Calculated properties

- AgAuZn [Cm]: DFT-r2SCAN mean Bader charge (Ag) 0.02 e, mean Bader charge (Au) -0.54 e, mean Bader charge (Zn) 0.52 e
- rhombohedral KCmS2 [R-3m]: r²SCAN+rVV10 mean Bader charge (K) 0.80 e, mean Bader charge (Cm) 1.86 e, mean Bader charge (S) -1.33 e
- orthorhombic N2O3 [P2_12_12_1]: r²SCAN+rVV10 mean Bader charge (N) 0.66 e, mean Bader charge (O) -0.44 e
- rhombohedral Na3Co(NO2)6 [R-3]: r²SCAN+U mean Bader charge (Na) 0.91 e, mean Bader charge (Co) 1.23 e, mean Bader charge (N) 0.49 e, mean Bader charge (O) -0.57 e
- orthorhombic Ag2GaSbS4 [Pmn2_1]: DFT-r2SCAN mean Bader charge (Ag) 0.45 e, mean Bader charge (Ga) 1.30 e, mean Bader charge (Sb) 1.27 e, mean Bader charge (S) -0.87 e
- Sn4SbSe3 [I4/mmm]: r²SCAN+rVV10 mean Bader charge (Sn) 0.78 e, mean Bader charge (Sb) -0.43 e, mean Bader charge (Se) -0.90 e
- orthorhombic Y11Co4In9 [Cmmm]: DFT-r2SCAN mean Bader charge (Y) 1.46 e, mean Bader charge (Co) -1.32 e, mean Bader charge (In) -1.20 e
- monoclinic Cr2F5 [C2/c]: r²SCAN+U mean Bader charge (Cr) 1.86 e, mean Bader charge (F) -0.74 e